formula & system & method & remark & result \\
\hline
O-terminated TiN(111) with 1 ML O on the sites of the next N layer and H on 1/3 of the O atoms & reaction O-H* + Zr(NMe2)4 → O-Zr(NMe2)3* + HNMe2 (with further changes of bonds; Zr(NMe2)4 = tetrakis(dimethylamido)zirconium), supercell area of 0.93 nm² & rev-vdW-DF2//r2SCAN+rVV10 & not checked against measurements; other bonds change too; the gaseous product is hardly bound there & reaction energy from the separated reactants to the adsorbed products -2.92 eV \\
a-SiO2 with a surface OH coverage of 4.1 per nm² & GaCl3 adsorbed on a full inhibitor layer of (dimethylamino)trimethylsilane (bound by SiMe3(NMe2) + H* → SiC3H9* + C2H7N; 2.8 per nm²), supercell area of 1.45 nm² & optB88-vdW//r2SCAN+rVV10 & not checked against measurements; one patch of a glass that a learned potential made; the slab has a lower form & adsorption energy for molecular (undissociated) adsorption, negative if favorable -0.73 eV \\
a-MoO3 surface (4.1 OH nm⁻²) representing the native oxide of molybdenum & H2O adsorbed on a full inhibitor layer of ethanol (bound by EtOH + OH* → C2H5O* + H2O; 3.4 per nm²), 1.46 nm² slab cell, gas phase at 10 Pa & transition-state theory on r2SCAN+rVV10 & this method missed its lab check on layers' densities and losses; one patch of a glass that a learned potential made & log10 of the equilibrium fractional coverage by the intact molecule at 250 °C, ignoring reactions -7.8 \\
bare Ru(0001) surface & reaction Al(iBu)3 → Al(iBu)2* + iBu* (Al(iBu)3 = triisobutylaluminium) at a full inhibitor layer of butanethiol (bound by BuSH → C4H9S* + ½ H2; 5.7 per nm²), less one molecule per cell,, supercell area of 1.57 nm² & r2SCAN+rVV10 & not checked against measurements; from a constrained structure, not a true saddle & transition-state energy relative to the separated reactants 3.20 eV; E_a from the adsorbed state 3.99 eV \\
amorphous Si3N4 with 4.3 NH2 and 4.3 NH per nm², carrying the product of N-H* + MoCp2H2 → N-MoH2(C5H5)* + CpH & reaction MoH2(C5H5)* + H2 → MoH3* + CpH, supercell area of 1.16 nm² & optB88-vdW//r2SCAN+rVV10 & not checked against measurements; its edge-sharing tetrahedra may be unusually reactive; one patch of a glass that a learned potential made; the slab has a lower form & reaction energy from the separated reactants to the adsorbed products 0.36 eV; ΔE, separated reactants → separated products 2.65 eV; energy of the separated products relative to the separated reactants, with surface annealing 2.40 eV; ΔE_des (gaseous product) 2.29 eV \\
bare W(110) surface & HfCl4 adsorbed on a full inhibitor layer of octylphosphonic acid (bound by OctPO3H2 → PC8H18O3* + ½ H2; 5.4 per nm²), 1.48 nm² slab cell, gas phase at 10 Pa & transition-state theory on rev-vdW-DF2//r2SCAN+rVV10 & not checked against measurements; with estimated vibrations & log10 of the equilibrium fractional coverage by the intact molecule at 250 °C, ignoring reactions -9.2 \\
bare Mo(110) & reaction MoO2Cl2 → MoOCl2* + O* at a full inhibitor layer of octylphosphonic acid (bound by OctPO3H2 → PC8H18O3* + ½ H2; 5.9 per nm²), 1.54 nm² cell, gas at 10 Pa & transition-state theory on r2SCAN+rVV10 & not checked against measurements; a structure isn't fully relaxed; from a constrained structure, not a true saddle; the inhibitors move aside, over an unknown barrier; with estimated vibrations & Arrhenius activation energy at 400 °C, relative to the adsorbed state 3.96 eV; log10 of the attempt frequency for reaction from the adsorbed state in s⁻¹ at 400 °C 11.5; log10 of the rate constant from the adsorbed state in s⁻¹ at 400 °C -18.2; base-10 logarithm of the reactive sticking coefficient, 400 °C -31.2 \\
a-HfO2 (F coverage: 6.7 nm⁻²) & reaction HfCl4 → HfCl3* + Cl*, supercell area of 1.19 nm² & r2SCAN+rVV10 & an unconfirmed saddle; one patch of a glass that a learned potential made; the saddle may be that of another motion; the slab has a lower form & Bader charge on the reacting F atom in the transition state -0.79 e; Bader charge on the reacting Cl atom in the transition state -0.69 e \\